First-principles data

Task: estimate the DD-RSH-CAM result for a Ca_Y center in Al5O12Y3 garnet.
Answer: nearest-neighbour Ca–O distance, charge state -1 2.36 angstrom and distance of the Ca atom from the lattice site, charge -1 0.00 angstrom

Task: estimate the DD-RSH-CAM result for a Ca_Pb center in rhombohedral O6Pb2TiZr (R3m, no. 160) (at the 3a Wyckoff position with 9 O nearest neighbours, average distance 2.77 Å) (remark: this charge state isn't settled).
Answer: nearest-neighbour Ca–O distance, charge state +4 2.39 angstrom, distance of the Ca atom from the lattice site, charge +4 0.19 angstrom, nearest-neighbour Ca–O distance, charge state +3 2.32 angstrom, distance of the Ca atom from the lattice site, charge +3 0.45 angstrom, nearest-neighbour Ca–O distance, charge state 0 2.37 angstrom and distance of the Ca atom from the lattice site, charge 0 0.27 angstrom

Q: What does DD-RSH-CAM give for Ca on Te's site in alpha-TeO2 (P41212)?
A: The nearest-neighbour Ca–O distance, charge state 0 is 2.24 angstrom, the distance of the Ca atom from the lattice site, charge 0 is 0.48 angstrom, the nearest-neighbour Ca–O distance, charge state -2 is 2.22 angstrom and the distance of the Ca atom from the lattice site, charge -2 is 0.37 angstrom.